r2SCAN+U shifted to the HSE06 gap predicts that Li$_{5}$Ni$_{4}$FeO$_{10}$ (lithium nickel iron oxide) in C2/m has a refractive index (589 nm, 38° from c) of 2.28, an index of refraction at 589 nm along a principal axis tilted 37° from a of 2.62 and a refractive index along the b axis at 589 nm of 2.78. DFT-r2SCAN gives intermetallic TiIr$_{3}$Al$_{2}$ in P4/mmm a volume of 14 Å^3/atom. DFT-r2SCAN predicts that intermetallic BaMgIrIn$_{2}$ in P4/mmm has a real part of the relative permittivity at 633 nm of 11 and an Im(ε) at 633 nm of 16. DFT-r2SCAN gives intermetallic LaYPtAu in Amm2 a volume of 25 Å^3/atom.